Computed values

Formula & Symmetry & Theory & Formation energy [eV/atom] \\
\hline
monoclinic SrHf(AsO4)2 & #12 & r2SCAN meta-GGA & -2.39 \\